Calculated properties

Crystal	Symmetry	System	Method	Remark	Result
ZrO<sub>2</sub>	P4<sub>2</sub>/nmc	tetragonal phase, tensile loading in the [110] direction, all other stress components relaxed	r2SCAN	past the first instability in r2SCAN	length of the most stretched Zr–O bond at 5% tensile strain 2.440 Å; length of the most stretched Zr–O bond at 7.5% tensile strain 2.471 Å; length of the most stretched Zr–O bond at 10% tensile strain 2.507 Å; length of the most stretched Zr–O bond at 12.5% tensile strain 2.542 Å; length of the most stretched Zr–O bond at 15% tensile strain 2.582 Å; length of the most stretched Zr–O bond at 17.5% tensile strain 2.625 Å
initially bare tetragonal SrTiO3(001), TiO2-ended, after adsorbing 5.0 HF per nm²	-	removal of one surface atom as SrF2(g), 1.21 nm² cell	RPBE//r²SCAN+rVV10	not checked against measurements; a rebuilt layer, which a real surface needn't reach; an upper bound	energy cost of removal at the easiest site found, with any ligands abstracted from the surface 3.26 eV
TS2, H<sub>3</sub>O⁺-mediated aqueous hydrolysis of Si-N in the cluster SiF<sub>3</sub>-N(SiH<sub>3</sub>)<sub>2</sub> (silicon nitride model)	-	2 further explicit waters, etchant at 1 mol/L, associative path; at this point: H transfer	ωB97M-V/SMD//B3LYP-D4	-	Wiberg bond index (WBI) for the Si-N bond to the departing group 0.65; intrinsic atomic orbital partial charge on the central silicon atom 2.01 e; IAO charge q(N) of the leaving atom -1.23 e
CoAl	Pm-3m	pure shear stress on the (110) plane in the [001] direction	RPBE	the same calculation in r2SCAN missed its lab check	τ<sub>ideal</sub> (true shear stress, first peak) 20.2 GPa
α-cristobalite SiO<sub>2</sub>(101) at a single-silanol coverage of 4.9 groups/nm²	-	etch step (*NH)2(*O)SiF + HF(g) + HF(g) → (*NH)2SiF2 + *OH + HF(g) (HF breaking the Si-O back bond, with a second HF as the proton's relay; NH in place of two of the site's O neighbours), computational cell spanning 1.63 nm² in the surface plane	HSE06-D3(BJ)//r²SCAN+rVV10 with a CCSD(T) cluster correction	r2SCAN+rVV10 missed its lab check on barriers; a higher saddle may lie on the way; the saddle covers only a later part of the step; the saddle covers only part of the step	backward barrier from the surface-bound products 1.40 eV
amorphous InGaZnO4 with 6.9 OH per nm²	-	reaction O-H* + ZnMe2 → O-ZnMe* + CH4 (first ligand exchange), 1.16 nm² cell	r²SCAN+rVV10	not checked against measurements; one patch of a glass that a learned potential made	binding energy of the reactant to the surface (negative if bound) -1.03 eV; ΔE<sub>rxn</sub> (separated reactants → separated products) -1.26 eV; final-state energy with the by-product desorbed, referenced to the isolated reactants (best site found) -1.49 eV; E(adsorbed products before desorption) − E(separated reactants) -1.52 eV; energy change on desorption of the product molecule (adsorbed → gas) 0.26 eV
amorphous oxide with a metal composition of In:Ga:Zn = 2:3:1	-	O atom (bonded to 1 In, 2 Ga and 1 Zn; 2.51 Å from the defect) at an O vacancy holding one H (charge -1; as H on metal; the missing O was bonded to 2 In, 1 Ga and 1 Zn; nearest metals In at 1.7 Å, Zn at 2.2 Å, Ga at 2.3 Å, In at 3.1 Å and Ga at 3.4 Å)	r2SCAN	not checked against measurements; a learned potential made the glass; it may ionize in a larger cell; metals trap two of the electrons, and in HSE06 such forms are almost never as stable as charge +1; without the cell's charged background, about 0.2 eV higher per unit of positive charge; with the core hole its sign may differ	initial-state O 1s core-level binding energy shift relative to the O average in the defect-free film -0.28 eV; initial-state oxygen 1s core-electron binding energy minus that of the same atom without the defect -0.29 eV
ferroelectric orthorhombic HfO<sub>2</sub>	-	complex formed by the oxygen vacancy and a carbon substitutional on oxygen, charge +3, spin 1/2, on the O site with 3 Hf at a mean 2.10 Å and the O site with 4 Hf at a mean 2.18 Å, about C1 symmetry, nucleus: Hf with 6 O at 2.03 to 2.22 Å and 1 C at 2.32 Å, 2.32 Å from the atom with the most spin	PBEsol on HSE06 geometries	the electron may be partly the host's own	Voronoi spin population of the atom 0.020 electrons
MoP	P-6m2	beryllium diffusion by exchange with a vacancy, P-site substitutional–vacancy pair, vacancy also on the P site	optB86b-vdW on r²SCAN geometries	not checked against measurements; activation energies built on it missed their lab check	migration barrier within the (001) plane 2.02 eV; upper bound on the migration barrier for three-dimensional diffusion 4.54 eV; highest saddle-point energy for solute jumps, relative to the most stable solute–vacancy pair 0.96 eV
amorphous InGaO_x (In/Ga = 1/2)	-	O atom (bonded to 3 In and 1 Ga; 2.96 Å from the defect) at an O vacancy holding two H (charge 0; as two H on metals; the missing O was bonded to 2 Ga; nearest metals Ga at 1.7 Å, Ga at 1.9 Å, Ga at 2.6 Å, In at 3.4 Å and In at 3.5 Å)	LAK on r²SCAN geometries	such values missed their lab check; a learned potential made the glass; includes a lasting rearrangement of the glass	C_Q(¹⁷O) 1.44 MHz
zirconium interstitial in amorphous NbN	-	initially placed in the largest voids and relaxed, averaged over sites	r2SCAN	not checked against measurements; a learned potential made the glass; an estimate, as the glass settled further at some sites	E<sub>sol</sub> (ref. bulk Zr) -0.97 eV
amorphous In-Ga-Zn oxide (In:Ga:Zn = 10:1:1)	-	In atom (bonded to 5 O; 3.03 Å from the defect) at an O vacancy with one H 2.5 Å away (charge -1; as H on metal; the missing O was bonded to 3 In and 1 Ga; the metals nearest to the vacant site are Ga at 1.6 Å, In at 2.1 Å, In at 2.2 Å, In at 2.4 Å and In at 3.6 Å)	r2SCAN	such values missed their lab check, which had only other elements; a learned potential made the glass; the structure isn't a minimum in HSE06; metals trap two of the electrons, and in HSE06 such forms are almost never as stable as charge +1	¹¹⁵In C_Q -203 MHz; asymmetry η<sub>Q</sub> of the quadrupole coupling tensor 0.83